Calculations on a (010)-oriented KCO2H surface in Cmcm, #63 (10.2 Å film) with hybrid DFT (HSE06) yield a VBM depth below vacuum of 7.3 eV.